Computed values

1. Ga3InP2Sb2 (Pm), uniaxial strain ε = -1.5% along [100]: r²SCAN (remark: without LO-TO splitting) maximum zone-center phonon frequency (no LO-TO splitting) 339 cm⁻¹
2. AlCa2Si3 (Imm2): BEEF-vdW near-Fermi-level density of states (DOS, window half-width ≈ 0.2 eV) 0.313 states/eV per atom